Compound  Space group  Case  Functional  Remark  Bulk modulus B [GPa]  observed
MgCu2SiSSe3  Cm  -  DFT (PBEsol)  -  72  -
CdZn3Se4  P-4m2  -  PET-OMat-S (machine-learned potential)  -  53  -
C14H20MnN2S10  P-1  -  rVV10  -  13  -
MgB2GeN4  I-42m  -  DFT (PBEsol)  -  248  -
Sc2NO  R-3m  -  SevenNet-l3i5 (machine-learned potential)  -  172  -
Nb3TiB2Sn2  P3m1  at the lattice parameters of Nb3TiC2Sn2  PET-OMAD-S (machine-learned potential)  -  167  -
NbCr4Al3  P4/mmm  -  rVV10  -  140  -
Ti5Co  Cmmm  -  PET-OMat-S (machine-learned potential)  -  117  -
Ba6ZrO8  Fm-3m  -  SevenNet-l3i5 (machine-learned potential)  -  71  -
AgFe2SbTe4  I-42m  -  DFT (PBEsol)  not the ground state  40  -
Ca3AsBrCl2  P4/mmm  at the lattice parameters of Ca3PBrCl2  PET-MAD-S 1.6+D3(BJ) (machine-learned potential)  -  45  -
SC16 AlAs  -  at the lattice parameters of GaAs  r2SCAN meta-GGA  -  75  unstrained AlAs (cubic, F-43m): bulk modulus 78 GPa